Calculations on the N interstitial in β-molybdenum disilicide in P6222 with DD-RSH-CAM (remark: this charge state isn't settled) yield a d_min(N–Si), q = -1 of 1.69 angstrom and a d_min(N–Si), q = -3 of 1.71 angstrom.
With LAK + Boltzmann transport with a constant mean free path, we obtain for rock-salt scandium antimonide (r2SCAN-optimized geometry) (remark: the same calculation in r2SCAN missed its lab check; without dispersion, so weakly bound layers or chains may lie too far apart; the mean Hall coefficient's sign depends on the scattering that is assumed) a normal Hall coefficient at 295 K (low field, negative for n-type conduction) of -5.33 ×10⁻¹⁰ m³/C.